Simulation summary

GGA-PBEsol predicts that the (010) facet of PtPdGe2 (platinum palladium germanide) (Pmn2_1, orthorhombic) (slab thickness = 11.6 Å) (remark: doubtful: it includes the strain energy of another functional's geometry) has a surface formation energy of 1.58 J/m². WC predicts that a sheet of BiSbSeTe2 has an ionization potential (IP) of 5.25 eV. GGA-PBE gives the Cd5STe4(11-20) surface (R3m, rhombohedral) (slab thickness = 6.9 Å) a surface formation energy of 0.21 J/m². GGA-PBEsol gives the (0001) facet of quartz (silicon dioxide) (P3_221, trigonal) (slab thickness = 9.2 Å) an ionization potential (IP) of 8.39 eV. When SiO2 (amorphous) is measured, the ionisation energy is 9.4 eV.